[the RPA on formation and cohesion (on r2SCAN's orbitals)] Th2CN (R-3m): formation energy by the RPA = -1.01 eV per atom